We ran RPBE on rescaled r2SCAN geometries on hexagonal ruthenium (P63/mmc, hexagonal) (remark: not checked against measurements) and found that its area-normalised bulk conductance in the ballistic limit ([11-20] direction, 300 K) is 1.43 ×10¹⁵ S/m².
We ran transition-state theory on rev-vdW-DF2//r2SCAN+rVV10 on the reaction O-H* + Hf(NMe2)4 → O-Hf(NMe2)3* + HNMe2 (Hf(NMe2)4 = tetrakis(dimethylamido)hafnium) at a full inhibitor layer of butylphosphonic acid (bound by BuPO3H2 + OH* → PC4H10O3* + H2O; 3.3 per nm²), less one molecule per cell, on a-HfO2 with a surface OH coverage of 6.7 per nm² (1.19 nm² cell, gas at 10 Pa) (remark: not checked against measurements; one patch of a glass that a learned potential made; other bonds change too; with estimated vibrations) and found that its log10 of the net rate per site in s⁻¹ at 150 °C, ignoring competing reactions is 1.3, its log10 of the net rate per site in s⁻¹ at 250 °C, ignoring competing reactions is -0.2 and its log10 of the net rate per site in s⁻¹ at 350 °C, ignoring competing reactions is -1.3.
When the reaction Mo(CO)6 → Mo(CO)5* + CO at a full inhibitor layer of (dimethylamino)dimethyl(octyl)silane (bound by SiMe2(nOct)(NMe2) + H* → SiC10H23* + C2H7N; 2.7 per nm²), less one molecule per cell, on amorphous Al2O3 with 7.2 OH per nm² (1.11 nm² cell) is calculated with r2SCAN+rVV10 (remark: an unconfirmed saddle; one patch of a glass that a learned potential made; the slab has a lower form), the Bader charge of the reacting O atom at the transition state is -1.44 e, the Bader charge of the reacting Mo atom at the transition state is 1.49 e and the Bader charge of the reacting C atom at the transition state is 1.08 e.
When gaseous CF3SO3H (name: trifluoromethanesulfonic acid) is calculated with CCSD(T)//ωB97X-D3(BJ), the vertical ionization energy is 12.85 eV and the AIE is 11.65 eV.
We ran r2SCAN+rVV10 on the reaction Si-C + H2 → Si-H + H-C of one molecule with one Si-C bond in organosilicate glass (SiCOH) with 25% of the bridging O atoms replaced by CH2 (Si32C16O48H32 supercell) (at one 1.88 Å bond picked for a low transition state, with the attacked Si bonded to 1 O and 3 C, and the leaving C to 2 H and 2 Si at angles of 107°, 108° and 117° to the bond, with the molecule beside it, before it reacts) (remark: the glass is a bond-switching model) and found that its r(Si_attacked–C_leaving) is 1.88 Å, its distance of the molecule's attacking hydrogen atom from the attacked silicon atom is 3.61 Å, its distance between the attacking H of the molecule and the transferred H is 0.74 Å and its leaving C–transferred H separation is 3.97 Å.
We ran LDA on r2SCAN+rVV10 geometries on a shorted capacitor of tetragonal (P4mm) PbTiO3 (001) between Pt(001) electrodes (17 cation planes thick, ending in TiO2, fcc Pt strained to fit the film, abrupt single-domain model, with Nb in place of all the outermost cations at its top interface) (remark: not checked against measurements; a band edge may be pinned at the Fermi level; such voltages were far off in lab checks, mostly with the wrong sign) and found that its built-in bias from the top-minus-bottom electron barrier difference at zero electric displacement is -0.14 V.
We ran HSE06 on r2SCAN geometries on an O atom (neighbours Ga at 1.83 Å (which has 4 O), Zn at 1.96 Å (3 O), In at 2.08 Å (6 O); 3.22 Å from the defect) at an O vacancy (charge +1; the missing O was bonded to 1 In, 1 Ga and 2 Zn; nearest metals Zn at 1.9 Å, Zn at 1.9 Å, Ga at 2.0 Å, In at 2.4 Å and In at 3.3 Å) in a-In–Ga–Zn–O with cation ratio In:Ga:Zn = 2:3:1 (remark: not checked against measurements; a learned potential made the glass; the structure isn't a minimum in HSE06; this form is never the stable one in HSE06) and found that its one-third of the trace of the ¹⁷O hyperfine tensor is -57.0 MHz, its smallest-magnitude principal value of the ¹⁷O hyperfine tensor is -48.3 MHz, its principal value of A(¹⁷O) with the second-largest magnitude is -48.4 MHz and its principal value of A(¹⁷O) with the largest magnitude is -74.2 MHz.
When gaseous C6H5Br⁺ (doublet, cation of: bromobenzene) is calculated with ωB97X-D3(BJ), the bond length between C and Br is 1.814 Å, the shortest distance between two bonded carbon atoms is 1.365 Å, the maximum C-C bond length is 1.427 Å and the bond length between C and H is 1.083 Å.
We ran ωB97M-V//r2SCAN+rVV10 on the etch step (*O)3Si(OH) + SF4(g) → (*O)3SiF + SF3(OH)(g) (SF4 replacing OH) on amorphous SiO2 surface with 4.1 OH nm⁻² (at a site where one Si atom starts bonded to O at 1.59, O at 1.61, O at 1.64, O at 1.65 Å, 1.45 nm² cell) (remark: r2SCAN+rVV10 missed its lab check on barriers; one patch of a glass that a learned potential made; one site of one small amorphous model; the surface is metastable, as it has a lower form) and found that its activation barrier relative to the adsorbed state is 1.18 eV, its transition-state energy relative to the separated reactants is 0.71 eV and its reverse activation energy from the adsorbed products is 1.31 eV.
We ran ωB97M-V//ωB97X-D3(BJ) on gaseous PhNO2 (name: nitrobenzene) and found that its C(2p) character of the hole left by vertical ionisation is 97 % and its RMS radius of the orbital vacated by vertical ionization is 1.8 Å.
When a single gas-phase pair of neutral Zn and Ga atoms (lowest electronic state found, spin-unrestricted) is calculated with scalar-relativistic r2SCAN, the total spin squared ⟨S²⟩ at an interatomic distance of 2 Å is 0.76, the total spin squared ⟨S²⟩ at an interatomic distance of 2.2 Å is 0.76 and the total spin squared ⟨S²⟩ at an interatomic distance of 2.4 Å is 0.76.
When the gas-phase reaction Si(CH3)3(OCH3) + cyclo[NHSiH2NHSiH2] → Si(CH3)3(cyclo[NSiH2NHSiH2]) + CH3OH (second reactant: a molecular model of a silazane ring of two Si; surface modeled: silicon nitride) is calculated with PBE0-D3(BJ)//ωB97X-D3(BJ) (remark: not checked against measurements; a structure keeps a stray imaginary mode), the enthalpy change of the reaction at 298 K is 16.7 kJ mol⁻¹.
We ran ωB97X-D3(BJ) on gaseous Nb(OEt)2 (name: diethoxoniobium) and found that its zero-point energy is 3.835 eV.
When the aqueous half-reaction [Pt(OH)4(H2O)2] + 2 e⁻ ⇌ [Pt(OH)4]²⁻ + 2 H2O is calculated with DLPNO-CCSD(T)/CBS//B3LYP-D4 plus ωB97M-V/SMD solvation with no outer waters and a literature proton hydration energy (remark: the same calculation in ωB97M-V/SMD missed its lab check; the method's mean absolute error on like measurements is 0.29 V), the E⁰ vs. standard hydrogen electrode is 0.36 V.
When interstitial hydrogen near the interface between Al2O3 and Si(001) (1.5 Å into the amorphous Al2O3 from interface 2, the lower (001) face of Si against Al2O3, bonded to 1 O at charge +1, bonded to 1 Si at charge -1, Fermi level at the VBM of Si, against H2 molecules) is calculated with HISS (remark: one site in one model; not checked against measurements), the E^f (q = +1) is -0.79 eV.
When the gas-phase dissociative ionization e⁻ + Me2NNH2 → CH3NNH2 + CH3⁺ + 2 e⁻ (parent molecule: 1,1-dimethylhydrazine) is calculated with r2SCAN-D4//ωB97X-D3(BJ), the 0 K thermochemical threshold energy is 12.45 eV.
We ran r2SCAN-D4//ωB97X-D3(BJ) on the gas-phase dissociative ionization e⁻ + AuMe(N2) → Au(N2) + CH3⁺ + 2 e⁻ (remark: not checked against measurements; a ligand is only loosely held, with no true bond) and found that its 0 K thermochemical threshold energy is 13.56 eV.
When a Zn atom (bonded to 4 O; 3.63 Å from the defect) at interstitial H (charge +1; as a hydroxyl; nearest metals Ga at 2.4 Å, In at 2.7 Å, Ga at 2.8 Å, Zn at 2.9 Å and In at 3.5 Å) in InGaZnO4 (amorphous, low density, 5.53 g/cm³) is calculated with HSE06 on r2SCAN geometries (remark: such values missed their lab check; a learned potential made the glass), the C_Q (e²qQ/h) of ⁶⁷Zn is -21.6 MHz.
We ran r2SCAN+rVV10 on a full inhibitor layer of butanal (bound by butanal → C4H7O* + ½ H2) on bare Mo(110) (1.54 nm² cell, 5.9 molecules per nm²) and found that its maximum opening diameter after the weakest-bound molecule is lost is 0.4 Å, its fraction of the surface shadowed by the molecules' van der Waals spheres is 1, its largest opening diameter is 0.3 Å and its average height of each molecule's highest atom above the surface is 5.9 Å.
When a 4-atom W cluster on bare WC(0001), ending in W (unreacted with the surface) is calculated with r2SCAN+rVV10 (remark: this method missed its lab check; the program warned about an electronic state), the energy of the heaped or upright form less the flat-lying form is 1.69 eV.
We ran r2SCAN-D4/SMD//B3LYP-D4 with 12 explicit outer waters on the formation of [Ru(C5H7O2)(H2O)4]⁺ from [Ru(H2O)6]²⁺ and C5H7O2⁻ with release of 2 H2O in aqueous solution (ligand, in any protonation state: acetylacetonate) (remark: the same calculation in ωB97M-V/SMD missed its lab check; the method's mean absolute error on like measurements is 1.9 log units; a structure keeps a stray imaginary mode) and found that its binding constant expressed as log10 K at 25 °C is 17.4.
When the reaction Si-H + NH3 → Si-NH2 + H2 of one molecule with one Si-H bond in hydrogenated amorphous silicon carbide (SiC:H) with 42% H (modelled as Si40C44H60) (at one 1.5 Å bond picked for a low transition state, with the attacked Si bonded to 1 H and 3 C, and the leaving H to 1 Si) is calculated with r2SCAN+rVV10 (remark: this method missed its lab check on reaction energies; the glass is a bond-switching model), the reaction energy ΔE (from the isolated molecule and bare glass, byproduct released as gas, negative if favorable) is -0.39 eV.
When the nickel-nitrogen pair (Ni_{i}–N_{Si}) in diamond cubic silicon (Fd-3m, cubic) (in its lowest form at each charge) is calculated with DD-r2SCAN, the relaxation volume of the defect with charge +1, electron chemical potential at the VBM is -12.4 Å3, the relaxation volume ΔV_rel of the +1 charge state, Fermi energy at the conduction band edge is -15.1 Å3, the lower bound over defect orientations of the formation energy change per unit tensile biaxial strain in the (001) plane, charge +1, Fermi level at VBM is 79 meV/%, the (dE_f/dε_∥)_max over orientations, (001) biaxial strain, tension positive, q = +1, E_F = E_VBM is 118 meV/%, the rate of change of the formation energy with uniaxial-stress tensile strain along [110], q = +1, Fermi energy at the valence band edge, lowest value over orientations is -12 meV/% and the max. dE_f/dε over orientations (uniaxial stress ∥ [110], tensile ε > 0, q = +1, E_F = E_VBM) is 98 meV/%.
When orthorhombic PdY (Cmcm, orthorhombic) (r2SCAN structure, axes a < c < b) is calculated with DFT-PBEsol, the average Fermi velocity is 5.49 ×10⁵ m/s.
We ran HSE06 on r2SCAN geometries on an O atom (neighbours Ga at 1.88 Å (which has 4 O), Ga at 1.89 Å (4 O), Ga at 2.09 Å (4 O); 2.35 Å from the defect) at an O vacancy holding one H (charge 0; as H on metal; the missing O was bonded to 3 Ga; nearest metals Ga at 1.8 Å, Ga at 1.8 Å, Ga at 2.5 Å, Ga at 3.1 Å and Ga at 3.4 Å) in amorphous-phase Ga2O3 (remark: a learned potential made the glass; this form is never the stable one in HSE06) and found that its s-orbital spin population in the atom's PAW sphere is 0.009 electrons and its spin-up minus spin-down p occupancy of the atom's PAW sphere is 0.047 electrons.
When the reaction O-H* + MoF6 → O-MoF5* + HF on (0001) face of 4H-SiC with a single OH on every outermost silicon (0.98 nm² cell, gas at 10 Pa) is calculated with transition-state theory on HSE06-D3(BJ)//r2SCAN+rVV10 (remark: r2SCAN+rVV10 missed its lab check on sticking probabilities; a higher saddle may lie on the way; an electron probably moves on adsorption; its electronic state is in doubt; on the hexagonally stacked one of this polytype's two terraces), the log10 of the net rate per site in s⁻¹ at 150 °C, ignoring competing reactions is -0.3, the log10 of the net rate per site in s⁻¹ at 250 °C, ignoring competing reactions is -0.5, the log10 of the net rate per site in s⁻¹ at 350 °C, ignoring competing reactions is -0.5 and the log10 of the net rate per site in s⁻¹ at 450 °C, ignoring competing reactions is -0.5.
We ran DFT-r2SCAN on polar orthorhombic (Pca21) ZrO2 with Sr on 3.12% of the cation sites and compensating vacancies on 1.56% of the O sites ((111) film at -2% biaxial strain, one quasi-random Zr31SrO63 cell, lowest unconstrained path found for polarization reversal in 32 formula units) (remark: not checked against measurements) and found that its ferroelectric switching energy barrier is 26.1 meV per formula unit.
When a-InGaZnO (In:Ga:Zn = 3:1:2) with one O atom replaced by N (at an O site originally bonded to In at 2.08 Å, In at 2.16 Å, In at 2.20 Å, In at 2.28 Å) is calculated with DFT-HSE06 (remark: a learned potential made the glass; not checked against measurements, and a related check on crystals missed; one site in one model), the reaction energy for filling the oxygen vacancy with ½N2 (charge state 0 → -1, Fermi level at the CBM, negative if favorable) is 0.36 eV and the reaction energy for filling the oxygen vacancy with ½N2 (charge state +2 → -1, Fermi level at the CBM, negative if favorable) is -0.32 eV.
We ran CCSD(T)//ωB97X-D3(BJ) on the gas-phase dissociative ionization e⁻ + Re(NMe2) → Re + NMe2⁺ + 2 e⁻ (remark: not checked against measurements; a ground state's spin is unsure; the ion is taken intact, though it has a lower isomer) and found that its 0 K thermochemical threshold energy is 11.06 eV.
We ran ωB97X-D3(BJ) on gaseous Al(NEt2)3⁺ (doublet, cation of: tris(diethylamido)aluminium) and found that its zero-point energy is 11.423 eV.
We ran DD-RSH-CAM on Re on Al's site in wurtzite AlN (P63mc) and found that its zero-phonon energy for electron capture at a centre of charge +2 is 3.50 eV, its relaxation energy E_rel (electron capture, initial charge +2) is 0.77 eV, its ⟨ħω⟩ (e⁻ capture, initial q = +2) is 90 meV, its lower bound on the Huang–Rhys factor S for electron capture in charge state +2 is 8.5, its classical electron capture barrier for charge state +2 is 2.44 eV and its free-to-bound emission peak (radiative electron capture, initial q = +2) is 2.74 eV.
We ran HSE06 band edges on the r2SCAN+rVV10 line-up on a shorted capacitor of wurtzite Al0.67Sc0.33N (0001) between Pt(111) electrodes (8 cation planes thick, ordered alloy with zigzag chains of the rarer cation, fcc Pt strained to fit the film, abrupt single-domain model, with 1/3 N removed and 1/3 O added for each outermost cation at its top interface, polarized away from the top interface) (remark: this method missed its lab check) and found that its n-type Schottky barrier with polarisation pointing away from the interface is 2.35 eV, its electron Schottky barrier height with polarization pointing toward the interface is 2.55 eV, its Schottky barrier for holes Φ_Bp (P away from the contact) is 1.91 eV and its Φ_p (P pointing toward the interface) is 1.72 eV.